First-principles data

At the transition-state theory on rev-vdW-DF2//r2SCAN+rVV10 level, the reaction Ta(NtBu)(NMe2)3 → C10H26N4Ta* + H* (by C-H scission; Ta(NtBu)(NMe2)3 = (tert-butylimido)tris(dimethylamido)tantalum) at a full inhibitor layer of butanethiol (bound by BuSH → C4H9* + S* + ½ H2; 2.7 per nm²) on clean W(110) (surface cell area 1.48 nm², p = 10 Pa) (remark: not checked against measurements; assumes that the H is carried off; with estimated vibrations) shows a log10 of the net rate per site in s⁻¹, ignoring competing reactions (150 °C) of -11.1, a log10 of the net rate per site in s⁻¹, ignoring competing reactions (250 °C) of -10.3 and a log10 of the net rate per site in s⁻¹, ignoring competing reactions (350 °C) of -9.7.
According to transition-state theory on optB88-vdW//r2SCAN+rVV10, the reaction [C2H3O2]* + Ru(acac)2(CO)2 → [C2H3O2]Ru(acac)2(CO)* + CO (Ru(acac)2(CO)2 = bis(acetylacetonato)dicarbonylruthenium) at a full inhibitor layer of acetic acid (bound by AcOH + OH* → C2H3O2* + H2O; 3.4 per nm²) on amorphous SiO₂ with 4.1 OH/nm² (surface cell area 1.45 nm², p = 10 Pa) (remark: not checked against measurements; an unconfirmed saddle; crowded by its periodic images; one patch of a glass that a learned potential made; the separated products may be too high; the slab has a lower form; with estimated vibrations) has a log10 of the net rate per site in s⁻¹, ignoring competing reactions (150 °C) of -17.2, a log10 of the net rate per site in s⁻¹, ignoring competing reactions (250 °C) of -14.0 and a log10 of the net rate per site in s⁻¹, ignoring competing reactions (350 °C) of -12.4.
According to transition-state theory on optB88-vdW//r2SCAN+rVV10, the reaction TiBr4 → TiBr3* + Br* on bare Ru(0001) (1.01 nm² cell, gas at 10 Pa) (remark: r2SCAN+rVV10 missed its lab check on sticking probabilities; a higher saddle may lie on the way; other bonds change too; the adsorbed molecule has a nearly broken bond; the product can fall back, so it assumes a further step that takes 1 s) has a log10 of the net rate per site in s⁻¹, ignoring competing reactions (150 °C) of 2.4, a log10 of the net rate per site in s⁻¹, ignoring competing reactions (250 °C) of 2.0, a log10 of the net rate per site in s⁻¹, ignoring competing reactions (350 °C) of 1.6 and a log10 of the net rate per site in s⁻¹, ignoring competing reactions (450 °C) of 1.4.
According to transition-state theory on optB88-vdW//r2SCAN+rVV10, the reaction [C6H5N]H* + MoO2Cl2 → [C6H5N]MoO2Cl* + HCl at a full inhibitor layer of aniline (bound by aniline + OH* → C6H6N* + H2O; 4.5 per nm²), less one molecule per cell, on amorphous Al₂O₃ with 7.2 OH/nm² (surface cell area 1.11 nm², p = 10 Pa) (remark: not checked against measurements; one patch of a glass that a learned potential made; the slab has a lower form; with estimated vibrations) has a log10 of the net rate per site in s⁻¹, ignoring competing reactions (250 °C) of -1.4, a log10 of the net rate per site in s⁻¹, ignoring competing reactions (400 °C) of -1.4 and a log10 of the net rate per site in s⁻¹, ignoring competing reactions (550 °C) of -1.3.
According to transition-state theory on rev-vdW-DF2//r2SCAN+rVV10, the reaction RuCpEt(CO)2 → RuC9H10O2* (in which the surface's Si-N bond parts; RuCpEt(CO)2 = dicarbonyl(cyclopentadienyl)(ethyl)ruthenium) at a full inhibitor layer of acetylacetone (enol) (bound by Hacac + NH2* → C5H7O2* + NH3; 3.4 per nm²), less one molecule per cell, on amorphous Si₃N₄ with 4.3×10¹⁴ cm⁻² NH₂ and 4.3×10¹⁴ cm⁻² NH (surface cell area 1.16 nm², p = 10 Pa) (remark: not checked against measurements; its edge-sharing tetrahedra may be unusually reactive; one patch of a glass that a learned potential made; the product can fall back, so it assumes a further step that takes 1 s; the slab has a lower form; with estimated vibrations) has a log10 of the net rate per site in s⁻¹, ignoring competing reactions (150 °C) of -27.1, a log10 of the net rate per site in s⁻¹, ignoring competing reactions (250 °C) of -24.9 and a log10 of the net rate per site in s⁻¹, ignoring competing reactions (350 °C) of -23.4.
At the transition-state theory on optB88-vdW//r2SCAN+rVV10 level, the reaction MoO2Cl2 → MoO2Cl* + Cl* at a full inhibitor layer of hexanethiol (bound by HexSH → C6H13* + S* + ½ H2; 2.6 per nm²), less one molecule per cell, on clean Mo(110) (surface cell area 1.54 nm², p = 10 Pa) (remark: not checked against measurements; an upper limit; with estimated vibrations) shows a log10 of the net rate per site in s⁻¹, ignoring competing reactions (250 °C) of 4.2, a log10 of the net rate per site in s⁻¹, ignoring competing reactions (400 °C) of 4.2 and a log10 of the net rate per site in s⁻¹, ignoring competing reactions (550 °C) of 4.1.
According to transition-state theory on optB88-vdW//r2SCAN+rVV10, the reaction O-H* + Ru(EtCp)2 → O-Ru(EtCp)* + EtCpH (Ru(EtCp)2 = bis(ethylcyclopentadienyl)ruthenium) at a full inhibitor layer of trimethoxy(propyl)silane (bound by Si(nPr)(OMe)3 + H* → SiC5H13O2* + CH4O; 1.8 per nm²) on O-terminated TiN(111) with 1 ML O on the sites of the next N layer and H on 1/3 of the O atoms (surface cell area 1.62 nm², p = 10 Pa) (remark: not checked against measurements; an unconfirmed saddle; with estimated vibrations) has a log10 of the net rate per site in s⁻¹, ignoring competing reactions (150 °C) of -20.2, a log10 of the net rate per site in s⁻¹, ignoring competing reactions (250 °C) of -16.5 and a log10 of the net rate per site in s⁻¹, ignoring competing reactions (350 °C) of -14.0.